First-principles data

When the band of the antisymmetric Ge-O stretch of OH bonded to Ge (one mode per cell) at the reacting site after the step Ge-O-H* + HfCl4 → Ge-O-HfCl3* + HCl (earlier: GeCl4 binds at O-H and loses Cl as HCl, then H2O replaces the grafted group's Cl with OH, releasing HCl (three times)) on α-cristobalite SiO2(101) with 4.9 single silanols per nm² (1.6 nm² cell) is calculated with DFT-PBEsol (remark: the product may have lower forms), the d_avg of the bonds involved in the stretching mode is 1.744 Å.